* barium titanium tin oxide Ba2TiSnO6 (#99), Ni substituting for Sn (Ni_Sn), 1 in 4: DFT (PBEsol) (remark: doubtful) substitution energy E_sub 4.32 eV
* zirconium aluminum nitride Zr2AlN (#194), Sn substituting for Al (Sn_Al), 1 in 8: SevenNet-0 (machine-learned potential) substitution energy E_sub -0.33 eV
* fluorite-type Al2Cu (Fm-3m), Fe substituting for Cu, 1 in 8: MACE-MPA-0 (machine-learned potential) substitution energy E_sub 0.19 eV
* HfZrNbN3 (C2), O substituting for N (site 1 of 3), 1 in 15: DFT (PBEsol) (remark: doubtful: it includes the strain energy of another functional's geometry) substitution energy E_sub -1.14 eV
* tantalum arsenide TaAs (#109), Ge substituting for As (Ge_As), 1 in 18: MACE-MPA-0+D3(BJ) (machine-learned potential) substitution energy E_sub 0.66 eV
* HfZrGe2O8 (#82), Ga substituting for Ge (Ga_Ge) (site 1 of 2), 1 in 4: DFT (PBEsol) (remark: doubtful: it includes the strain energy of another functional's geometry) substitution energy E_sub 1.24 eV
* PbSiGe2 (#115), Bi substituting for Ge (Bi_Ge), 1 in 16: DFT (PBEsol) substitution energy E_sub 0.74 eV
* lead zirconium titanium oxide Pb2ZrTiO6 (#25), Sb substituting for Pb (Sb_Pb), 1 in 8: r2SCAN meta-GGA (remark: doubtful: it includes the strain energy of another functional's geometry) substitution energy E_sub 1.91 eV